First-principles data

Calculations on KNaS3 (Cmc21) with r2SCAN+rVV10 yield a ΔHf of -0.89 eV atom⁻¹. With DFT-r2SCAN, we obtain for RbYO2 (R-3m) a net spin moment of 0.00 μB/atom. Calculations on a (01-12)-oriented surface of Pt9Ag17Sb (R3m) with DFT-r2SCAN yield a surface energy per unit area of 1.22 J m⁻². Calculations on ErPd3Zn2 (P-3m1) with DFT-r2SCAN (remark: 4f levels left out) yield a calculated band gap Eg of 0.00 eV. As measured, LuB4 (P4/mbm) has a density of 7.37 g/cm³ (X-ray lattice parameters). Calculations on LuB4 (P4/mbm) (no spin) with r2SCAN+rVV10 yield a mass density of 7.47 g/cm^3, a cohesive energy of the solid of 6.57 eV atom⁻¹ and a DOS(EF) of 0.086 per eV per atom. With DFT (LDA), we obtain for a (332)-oriented surface of Ti2Si (I4/mcm) a workfunction of 4.36 eV. With r2SCAN+rVV10, we obtain for Pb9As4S15 (R3m) a ΔHf of -0.50 eV atom⁻¹. With DFT-r2SCAN, we obtain for NiCu8 (P-3m1) a modulus of rigidity (G) of 63 GPa and an E of 168 GPa.